Relaxed structures from a DFT study of the etch step (*Ge)2(*SiH)Ge• + NF3(g) → (*Ge)2(*SiH)GeF + NF2(g) (the dangling bond taking F from NF3) on Si0.5Ge0.5(100)-(2×1), with one H on each dimer atom

They can include metastable forms, forms that only their symmetry keeps from distorting, and reference structures, such as a clean host or a free molecule. Many lattices were held, and may come from another functional. Learned potentials proposed many of the starting structures, and made any amorphous part.

A slab (3 F, 28 Ge, 23 H, 1 N and 28 Si atoms, net moment 1 μB), relaxed in r2SCAN+rVV10 with the first 32 atoms held:
83
Lattice="11.0667 0 0 0 11.0667 0 0 0 30" pbc="T T F"
H 3.598 0.842 6.015
H 9.121 0.841 6.005
H 4.704 1.916 6.021
H 10.257 1.954 6.036
H 0.807 3.582 6.037
H 6.372 3.599 6.017
H 1.93 4.685 6.029
H 7.483 4.721 6.046
H 9.133 6.326 6.044
H 3.584 6.371 6
H 4.724 7.489 6.036
H 10.237 7.505 6.044
H 0.831 9.102 6.049
H 6.342 9.119 6.042
H 1.928 10.234 6.017
H 7.467 10.225 6.018
Ge 2.767 0 6.959
Ge 8.3 0 6.959
Si 0 2.767 6.959
Ge 5.533 2.767 6.959
Ge 2.767 5.533 6.959
Si 8.3 5.533 6.959
Si 0 8.3 6.959
Si 5.533 8.3 6.959
Si 1.383 1.383 8.343
Ge 6.917 1.383 8.343
Si 4.15 4.15 8.343
Ge 9.683 4.15 8.343
Si 1.383 6.917 8.343
Si 6.917 6.917 8.343
Ge 4.15 9.683 8.343
Ge 9.683 9.683 8.343
Si 2.724 2.808 9.673
Si 0.052 5.513 9.705
Ge 5.533 5.535 9.73
Ge 2.753 8.279 9.746
Si 8.256 8.301 9.688
Si 5.548 11.05 9.719
Ge 11.064 0.046 9.764
Ge 8.333 2.741 9.794
Ge 4.118 1.388 10.995
Ge 9.664 6.898 10.994
Si 1.365 4.125 11.133
Si 6.937 4.165 11.073
Si 1.395 9.704 11.064
Si 9.717 1.399 11.239
Ge 4.16 6.922 11.232
Ge 6.906 9.669 11.172
Ge 5.536 2.788 12.385
Si 8.272 5.544 12.375
Ge 11.048 8.329 12.373
Si 2.768 11.055 12.363
Si 0.041 2.762 12.583
Ge 2.721 5.49 12.62
Si 5.539 8.312 12.648
Ge 8.342 11.057 12.647
Si 1.46 1.286 13.826
Si 4.083 9.778 13.843
Ge 9.637 4.228 13.866
Si 6.984 6.847 13.853
Ge 1.284 6.987 13.936
Si 9.778 9.61 13.934
Ge 6.837 1.433 13.954
Ge 4.214 4.084 13.966
Si 4.993 0.451 15.121
Si 6.054 5.095 15.12
Si 10.525 6.049 15.146
Ge 8.794 7.779 15.14
Ge 2.269 8.876 15.131
Si 0.514 10.594 15.077
Ge 3.256 2.175 15.159
Ge 7.771 3.331 15.188
H 5.344 0.032 16.509
H 5.71 5.512 16.51
H 10.869 5.65 16.541
H 0.197 11.007 16.474
H 2.82 2.51 16.603
H 8.357 8.133 16.577
H 2.667 8.539 16.586
F 9.055 1.375 17.641
F 8.822 10.351 18.077
N 9.475 0.411 18.549
F 8.716 0.73 19.659

A slab (3 F, 28 Ge, 23 H, 1 N and 28 Si atoms, net moment 1 μB), relaxed in r2SCAN+rVV10 with the first 32 atoms held:
83
Lattice="11.0667 0 0 0 11.0667 0 0 0 30" pbc="T T F"
H 3.598 0.842 6.015
H 9.121 0.841 6.005
H 4.704 1.916 6.021
H 10.257 1.954 6.036
H 0.807 3.582 6.037
H 6.372 3.599 6.017
H 1.93 4.685 6.029
H 7.483 4.721 6.046
H 9.133 6.326 6.044
H 3.584 6.371 6
H 4.724 7.489 6.036
H 10.237 7.505 6.044
H 0.831 9.102 6.049
H 6.342 9.119 6.042
H 1.928 10.234 6.017
H 7.467 10.225 6.018
Ge 2.767 0 6.959
Ge 8.3 0 6.959
Si 0 2.767 6.959
Ge 5.533 2.767 6.959
Ge 2.767 5.533 6.959
Si 8.3 5.533 6.959
Si 0 8.3 6.959
Si 5.533 8.3 6.959
Si 1.383 1.383 8.343
Ge 6.917 1.383 8.343
Si 4.15 4.15 8.343
Ge 9.683 4.15 8.343
Si 1.383 6.917 8.343
Si 6.917 6.917 8.343
Ge 4.15 9.683 8.343
Ge 9.683 9.683 8.343
Si 2.726 2.806 9.672
Si 0.054 5.51 9.705
Ge 5.532 5.535 9.73
Ge 2.753 8.279 9.746
Si 8.258 8.298 9.688
Si 5.551 11.047 9.719
Ge 11.064 0.046 9.765
Ge 8.332 2.742 9.794
Ge 4.118 1.386 10.994
Ge 9.665 6.896 10.993
Si 1.368 4.122 11.133
Si 6.937 4.167 11.072
Si 1.395 9.702 11.063
Si 9.714 1.398 11.24
Ge 4.159 6.921 11.233
Ge 6.907 9.662 11.171
Ge 5.539 2.778 12.382
Si 8.276 5.544 12.377
Ge 11.049 8.326 12.373
Si 2.766 11.054 12.363
Si 0.044 2.758 12.582
Ge 2.721 5.488 12.621
Ge 8.344 11.047 12.645
Si 5.538 8.309 12.652
Si 1.456 1.28 13.828
Si 4.077 9.773 13.842
Ge 6.814 1.401 13.948
Ge 9.658 4.241 13.866
Si 6.986 6.848 13.861
Ge 1.281 6.983 13.938
Si 9.783 9.605 13.934
Ge 4.213 4.078 13.962
Si 4.975 0.442 15.133
Ge 7.747 3.34 15.107
Si 6.036 5.106 15.131
Ge 2.264 8.873 15.132
Si 0.51 10.591 15.086
Ge 3.25 2.174 15.159
Si 10.525 6.055 15.164
Ge 8.795 7.784 15.15
H 5.322 0.021 16.518
H 5.735 5.476 16.543
H 0.181 11.003 16.48
F 8.322 0.056 16.574
H 2.818 2.523 16.599
H 10.874 5.655 16.556
H 8.366 8.154 16.586
H 2.673 8.529 16.582
F 8.212 2.981 16.78
N 8.642 0.357 17.872
F 7.44 0.609 18.431

A slab (3 F, 28 Ge, 23 H, 1 N and 28 Si atoms, net moment 1 μB), relaxed in r2SCAN+rVV10 with the first 32 atoms held:
83
Lattice="11.0667 0 0 0 11.0667 0 0 0 30" pbc="T T F"
H 3.598 0.842 6.015
H 9.121 0.841 6.005
H 4.704 1.916 6.021
H 10.257 1.954 6.036
H 0.807 3.582 6.037
H 6.372 3.599 6.017
H 1.93 4.685 6.029
H 7.483 4.721 6.046
H 9.133 6.326 6.044
H 3.584 6.371 6
H 4.724 7.489 6.036
H 10.237 7.505 6.044
H 0.831 9.102 6.049
H 6.342 9.119 6.042
H 1.928 10.234 6.017
H 7.467 10.225 6.018
Ge 2.767 0 6.959
Ge 8.3 0 6.959
Si 0 2.767 6.959
Ge 5.533 2.767 6.959
Ge 2.767 5.533 6.959
Si 8.3 5.533 6.959
Si 0 8.3 6.959
Si 5.533 8.3 6.959
Si 1.383 1.383 8.343
Ge 6.917 1.383 8.343
Si 4.15 4.15 8.343
Ge 9.683 4.15 8.343
Si 1.383 6.917 8.343
Si 6.917 6.917 8.343
Ge 4.15 9.683 8.343
Ge 9.683 9.683 8.343
Si 2.726 2.807 9.674
Si 0.054 5.511 9.705
Ge 5.533 5.533 9.728
Ge 2.753 8.279 9.746
Si 8.258 8.299 9.69
Si 5.551 11.047 9.718
Ge 11.064 0.045 9.763
Ge 8.334 2.74 9.793
Ge 4.117 1.382 10.992
Ge 9.668 6.898 10.995
Si 1.368 4.124 11.133
Si 6.936 4.162 11.071
Si 1.394 9.702 11.063
Si 9.717 1.397 11.238
Ge 4.161 6.92 11.23
Ge 6.908 9.666 11.174
Ge 5.533 2.784 12.383
Si 8.268 5.546 12.371
Ge 11.051 8.328 12.376
Si 2.766 11.053 12.361
Si 0.043 2.759 12.581
Ge 2.724 5.489 12.62
Si 5.538 8.309 12.648
Ge 8.346 11.055 12.648
Si 1.46 1.284 13.826
Si 4.081 9.775 13.837
Ge 9.639 4.229 13.856
Si 6.984 6.846 13.856
Ge 1.287 6.985 13.938
Si 9.782 9.609 13.937
Ge 6.835 1.427 13.951
Ge 4.216 4.083 13.968
Si 4.99 0.446 15.117
Si 6.06 5.089 15.121
Si 10.525 6.045 15.143
Ge 8.797 7.778 15.141
Ge 2.272 8.874 15.134
Si 0.518 10.592 15.08
Ge 3.255 2.173 15.16
Ge 7.778 3.328 15.178
H 5.333 0.012 16.502
H 5.718 5.502 16.513
H 10.863 5.635 16.537
H 0.201 11.008 16.476
H 2.82 2.506 16.605
H 8.363 8.136 16.579
H 2.676 8.539 16.588
N 8.618 0.626 17.443
F 9.518 1.534 17.973
F 7.45 0.982 18.092
F 8.965 10.532 18.115

A slab (3 F, 28 Ge, 23 H, 1 N and 28 Si atoms, net moment 1 μB), relaxed in r2SCAN+rVV10 with the first 32 atoms held:
83
Lattice="11.0667 0 0 0 11.0667 0 0 0 30" pbc="T T F"
H 3.598 0.842 6.015
H 9.121 0.841 6.005
H 4.704 1.916 6.021
H 10.257 1.954 6.036
H 0.807 3.582 6.037
H 6.372 3.599 6.017
H 1.93 4.685 6.029
H 7.483 4.721 6.046
H 9.133 6.326 6.044
H 3.584 6.371 6
H 4.724 7.489 6.036
H 10.237 7.505 6.044
H 0.831 9.102 6.049
H 6.342 9.119 6.042
H 1.928 10.234 6.017
H 7.467 10.225 6.018
Ge 2.767 0 6.959
Ge 8.3 0 6.959
Si 0 2.767 6.959
Ge 5.533 2.767 6.959
Ge 2.767 5.533 6.959
Si 8.3 5.533 6.959
Si 0 8.3 6.959
Si 5.533 8.3 6.959
Si 1.383 1.383 8.343
Ge 6.917 1.383 8.343
Si 4.15 4.15 8.343
Ge 9.683 4.15 8.343
Si 1.383 6.917 8.343
Si 6.917 6.917 8.343
Ge 4.15 9.683 8.343
Ge 9.683 9.683 8.343
Si 2.725 2.808 9.674
Si 0.055 5.511 9.705
Ge 5.532 5.535 9.729
Ge 2.754 8.278 9.745
Si 8.257 8.3 9.689
Si 5.549 11.049 9.719
Ge 11.064 0.046 9.763
Ge 8.332 2.742 9.794
Ge 4.116 1.385 10.995
Ge 9.667 6.897 10.992
Si 1.369 4.126 11.135
Si 6.935 4.166 11.072
Si 1.396 9.704 11.061
Si 9.717 1.4 11.237
Ge 4.16 6.92 11.232
Ge 6.905 9.667 11.172
Ge 5.53 2.792 12.385
Si 8.27 5.548 12.372
Ge 11.051 8.328 12.369
Si 2.764 11.054 12.363
Si 0.042 2.762 12.581
Ge 2.724 5.491 12.625
Si 5.536 8.31 12.65
Ge 8.342 11.057 12.643
Si 1.457 1.285 13.826
Si 4.077 9.775 13.842
Ge 6.834 1.433 13.947
Ge 9.639 4.232 13.858
Si 6.983 6.847 13.856
Ge 1.285 6.99 13.937
Si 9.781 9.609 13.925
Ge 4.216 4.087 13.979
Si 4.993 0.449 15.115
Si 6.065 5.092 15.127
Si 10.523 6.051 15.142
Ge 8.796 7.785 15.137
Ge 2.263 8.881 15.137
Si 0.504 10.598 15.081
Ge 3.254 2.171 15.16
Ge 7.782 3.326 15.184
H 5.349 0.024 16.499
H 5.731 5.527 16.515
H 10.866 5.649 16.536
H 0.16 11.016 16.471
H 2.812 2.498 16.604
H 8.37 8.159 16.574
H 2.666 8.546 16.591
N 5.404 3.214 18.156
F 4.503 4.079 18.749
F 5.087 2.014 18.768
F 6.581 3.553 18.801

A slab (3 F, 28 Ge, 23 H, 1 N and 28 Si atoms, net moment 1 μB), relaxed in r2SCAN+rVV10 with the first 32 atoms held:
83
Lattice="11.0667 0 0 0 11.0667 0 0 0 30" pbc="T T F"
H 3.598 0.842 6.015
H 9.121 0.841 6.005
H 4.704 1.916 6.021
H 10.257 1.954 6.036
H 0.807 3.582 6.037
H 6.372 3.599 6.016
H 1.93 4.685 6.029
H 7.483 4.721 6.046
H 9.133 6.326 6.044
H 3.584 6.371 6
H 4.724 7.489 6.036
H 10.237 7.505 6.044
H 0.831 9.102 6.049
H 6.342 9.119 6.042
H 1.928 10.234 6.016
H 7.467 10.225 6.018
Ge 2.767 0 6.959
Ge 8.3 0 6.959
Si 0 2.767 6.959
Ge 5.533 2.767 6.959
Ge 2.767 5.533 6.959
Si 8.3 5.533 6.959
Si 0 8.3 6.959
Si 5.533 8.3 6.959
Si 1.383 1.383 8.343
Ge 6.917 1.383 8.343
Si 4.15 4.15 8.343
Ge 9.683 4.15 8.343
Si 1.383 6.917 8.343
Si 6.917 6.917 8.343
Ge 4.15 9.683 8.343
Ge 9.683 9.683 8.343
Si 2.725 2.808 9.675
Si 0.054 5.51 9.705
Ge 5.531 5.536 9.727
Ge 2.753 8.28 9.746
Si 8.257 8.299 9.69
Si 5.55 11.047 9.718
Ge 11.064 0.046 9.763
Ge 8.333 2.741 9.793
Ge 4.116 1.381 10.994
Ge 9.669 6.897 10.994
Si 1.368 4.125 11.134
Si 6.936 4.167 11.068
Si 1.396 9.705 11.063
Si 9.718 1.4 11.237
Ge 4.161 6.922 11.231
Ge 6.906 9.666 11.174
Ge 5.531 2.79 12.378
Si 8.268 5.549 12.371
Ge 11.053 8.328 12.371
Si 2.765 11.055 12.367
Si 0.043 2.761 12.581
Ge 2.723 5.493 12.621
Ge 8.345 11.056 12.643
Si 5.536 8.311 12.652
Si 1.458 1.287 13.832
Si 4.079 9.777 13.845
Ge 6.835 1.432 13.942
Ge 9.638 4.231 13.856
Si 6.984 6.849 13.858
Ge 1.286 6.989 13.939
Si 9.783 9.609 13.927
Ge 4.216 4.087 13.968
Si 4.994 0.453 15.116
Si 6.06 5.091 15.122
Si 10.524 6.048 15.142
Ge 8.799 7.783 15.138
Ge 2.266 8.879 15.139
Si 0.507 10.597 15.084
Ge 3.258 2.178 15.163
Ge 7.777 3.326 15.178
H 5.354 0.031 16.501
H 5.719 5.499 16.515
H 10.862 5.637 16.535
H 0.163 11.012 16.476
H 2.831 2.512 16.611
H 8.372 8.151 16.577
H 2.668 8.538 16.592
F 6.29 4.069 20.8
F 5.626 2.445 22.032
N 5.941 3.79 22.109
F 4.686 4.367 22.19

A slab (3 F, 28 Ge, 23 H, 1 N and 28 Si atoms, net moment 1 μB), relaxed in r2SCAN+rVV10 with the first 32 atoms held:
83
Lattice="11.0667 0 0 0 11.0667 0 0 0 30" pbc="T T F"
H 3.598 0.842 6.015
H 9.121 0.841 6.005
H 4.704 1.916 6.021
H 10.257 1.954 6.036
H 0.807 3.582 6.037
H 6.372 3.599 6.017
H 1.93 4.685 6.029
H 7.483 4.721 6.046
H 9.133 6.326 6.044
H 3.584 6.371 6
H 4.724 7.489 6.036
H 10.237 7.505 6.044
H 0.831 9.102 6.049
H 6.342 9.119 6.042
H 1.928 10.234 6.017
H 7.467 10.225 6.018
Ge 2.767 0 6.959
Ge 8.3 0 6.959
Si 0 2.767 6.959
Ge 5.533 2.767 6.959
Ge 2.767 5.533 6.959
Si 8.3 5.533 6.959
Si 0 8.3 6.959
Si 5.533 8.3 6.959
Si 1.383 1.383 8.343
Ge 6.917 1.383 8.343
Si 4.15 4.15 8.343
Ge 9.683 4.15 8.343
Si 1.383 6.917 8.343
Si 6.917 6.917 8.343
Ge 4.15 9.683 8.343
Ge 9.683 9.683 8.343
Si 2.724 2.808 9.675
Si 0.053 5.51 9.705
Ge 5.532 5.536 9.728
Ge 2.753 8.281 9.746
Si 8.256 8.299 9.689
Si 5.548 11.049 9.719
Ge 11.065 0.046 9.763
Ge 8.334 2.741 9.793
Ge 4.114 1.383 10.996
Ge 9.665 6.896 10.992
Si 1.366 4.124 11.136
Si 6.938 4.167 11.069
Si 1.397 9.707 11.065
Si 9.721 1.401 11.237
Ge 4.159 6.921 11.23
Ge 6.904 9.666 11.172
Ge 5.534 2.789 12.377
Si 8.269 5.547 12.375
Ge 11.052 8.326 12.367
Si 2.761 11.059 12.373
Si 0.042 2.762 12.589
Ge 2.721 5.491 12.621
Si 5.534 8.31 12.649
Ge 8.345 11.057 12.637
Si 1.455 1.289 13.847
Si 4.077 9.774 13.845
Ge 6.835 1.429 13.939
Ge 9.635 4.23 13.865
Si 6.981 6.848 13.856
Ge 1.284 6.987 13.937
Si 9.78 9.608 13.919
Ge 4.218 4.084 13.963
Si 4.999 0.446 15.113
Si 6.056 5.091 15.122
Si 10.519 6.055 15.143
Ge 8.793 7.788 15.134
Ge 2.263 8.876 15.139
Si 0.501 10.589 15.083
Ge 3.271 2.174 15.161
Ge 7.769 3.323 15.179
H 5.355 0.032 16.501
H 5.71 5.503 16.514
H 10.854 5.665 16.541
H 0.142 10.98 16.476
H 2.886 2.515 16.616
H 8.369 8.159 16.572
H 2.663 8.537 16.593
N 0.322 2.587 17.659
F 10.02 2.65 17.861
F 0.751 3.75 18.273
F 0.696 1.632 18.587

A slab (1 F, 28 Ge, 23 H and 28 Si atoms), relaxed in r2SCAN+rVV10 with the first 32 atoms held:
80
Lattice="11.0667 0 0 0 11.0667 0 0 0 30" pbc="T T F"
H 3.598 0.842 6.015
H 9.121 0.841 6.005
H 4.704 1.916 6.021
H 10.257 1.954 6.036
H 0.807 3.582 6.037
H 6.372 3.599 6.017
H 1.93 4.685 6.029
H 7.483 4.721 6.046
H 9.133 6.326 6.044
H 3.584 6.371 6
H 4.724 7.489 6.036
H 10.237 7.505 6.044
H 0.831 9.102 6.049
H 6.342 9.119 6.042
H 1.928 10.234 6.017
H 7.467 10.225 6.018
Ge 2.767 0 6.959
Ge 8.3 0 6.959
Si 0 2.767 6.959
Ge 5.533 2.767 6.959
Ge 2.767 5.533 6.959
Si 8.3 5.533 6.959
Si 0 8.3 6.959
Si 5.533 8.3 6.959
Si 1.383 1.383 8.343
Ge 6.917 1.383 8.343
Si 4.15 4.15 8.343
Ge 9.683 4.15 8.343
Si 1.383 6.917 8.343
Si 6.917 6.917 8.343
Ge 4.15 9.683 8.343
Ge 9.683 9.683 8.343
Si 2.726 2.807 9.673
Si 0.054 5.511 9.705
Ge 5.531 5.536 9.731
Ge 2.753 8.279 9.746
Si 8.258 8.298 9.688
Si 5.549 11.048 9.718
Ge 11.065 0.046 9.765
Ge 8.331 2.743 9.793
Ge 4.118 1.385 10.995
Ge 9.665 6.896 10.993
Si 1.368 4.123 11.133
Si 6.934 4.166 11.074
Si 1.396 9.704 11.065
Si 9.715 1.401 11.238
Ge 4.159 6.922 11.233
Ge 6.906 9.662 11.17
Ge 5.536 2.778 12.385
Si 8.275 5.544 12.376
Ge 11.05 8.325 12.371
Si 2.766 11.056 12.367
Si 0.044 2.76 12.582
Ge 2.72 5.49 12.621
Ge 8.343 11.049 12.64
Si 5.535 8.313 12.652
Si 1.457 1.284 13.832
Si 4.076 9.776 13.848
Ge 6.819 1.403 13.949
Ge 9.656 4.241 13.865
Si 6.984 6.849 13.857
Ge 1.281 6.985 13.939
Si 9.782 9.608 13.927
Ge 4.212 4.079 13.965
Si 4.98 0.446 15.137
Ge 7.749 3.34 15.112
Si 6.036 5.108 15.129
Ge 8.794 7.787 15.144
Ge 2.261 8.876 15.136
Si 0.504 10.596 15.087
Ge 3.251 2.177 15.169
Si 10.524 6.057 15.162
H 5.336 0.025 16.521
H 5.729 5.488 16.538
H 0.161 11.01 16.478
H 2.816 2.52 16.61
H 10.87 5.656 16.554
H 8.361 8.163 16.577
H 2.667 8.532 16.586
F 8.206 2.962 16.777
